First-principles data

When Ba2YCu5S6 [C2/m] (-1.5% biaxial strain in the (100) plane) is calculated with PBE, the longest distance from Y to its first shell of neighbours is 2.766 Å and the strain normal to the (100) plane is 1.383 %.

We ran PBEsol on YSc6InN8 [C2/m] (-1.5% biaxial strain in the (001) plane) and found that its longest distance from Y to its first shell of neighbours is 2.329 Å and its strain normal to the (001) plane is 0.893 %.

We ran r2SCAN on YSc5N6 [Pmmm] and found that its longest distance from Y to its first shell of neighbours is 2.368 Å.

We ran PBE on YAl₃O₆ [No. 12] (biaxially strained by -1.5% in the (001) plane) and found that its longest distance from Y to its first shell of neighbours is 2.370 Å and its strain normal to the (001) plane is 1.032 %.

We ran PBE on Y2Re4SiGeC2 [Amm2] (+1.6% biaxial strain in the (001) plane) and found that its longest distance from Y to its first shell of neighbours is 3.424 Å and its strain normal to the (001) plane is -1.316 %.

We ran PBE on YNbO₄ [No. 65] (2.5 GPa) and found that its longest distance from Y to its first shell of neighbours is 2.290 Å and its change in volume is -1.482 %.

When Y₂NBr₃ [No. 72] (1.5 GPa) is calculated with r2SCAN, the longest distance from Y to its first shell of neighbours is 2.247 Å and the change in volume is -2.564 %.

We ran PBEsol on YScTa₂O₈ [No. 3] (uniaxial [010] strain of -1.6%) and found that its longest distance from Y to its first shell of neighbours is 2.330 Å and its mean transverse strain is 0.297 %.

We ran PBEsol on FeB-type YNi (biaxially strained by +0.8% in the (001) plane) and found that its longest distance from Y to its first shell of neighbours is 2.906 Å and its strain normal to the (001) plane is -0.953 %.

When Y₃ScSi₆N₈O₆ [No. 8] (uniaxial [100] strain of -1%) is calculated with PBEsol, the longest distance from Y to its first shell of neighbours is 2.930 Å and the mean transverse strain is 0.233 %.

We ran PBEsol on YSc₂In₃N₆ [No. 12] (biaxially strained by +0.5% in the (010) plane) and found that its longest distance from Y to its first shell of neighbours is 2.398 Å and its strain normal to the (010) plane is -0.271 %.

When YScGa₄N₆ [No. 8] (biaxially strained by +1.2% in the (001) plane) is calculated with PBE, the longest distance from Y to its first shell of neighbours is 2.375 Å and the strain normal to the (001) plane is -1.130 %.

When Y₃TaO₇ [No. 63] (biaxially strained by -1% in the (001) plane) is calculated with PBE, the longest distance from Y to its first shell of neighbours is 2.593 Å and the strain normal to the (001) plane is 0.716 %.

We ran PBEsol on YScInN₃ [No. 44] (biaxially strained by -1.6% in the (001) plane) and found that its longest distance from Y to its first shell of neighbours is 2.364 Å and its strain normal to the (001) plane is 1.036 %.

When In₂YAl₃N₆ [No. 8] (biaxially strained by +1% in the (001) plane) is calculated with PBEsol, the longest distance from Y to its first shell of neighbours is 2.230 Å and the strain normal to the (001) plane is -0.945 %.

When YGaAl4N6 [Cm] (+1% biaxial strain in the (001) plane) is calculated with PBE, the longest distance from Y to its first shell of neighbours is 2.317 Å and the strain normal to the (001) plane is -0.724 %.